Formula, Space group, Method, Bulk elastic modulus [GPa]
monoclinic SrAg2SiSTe3, Cm, DFT (PBEsol), 31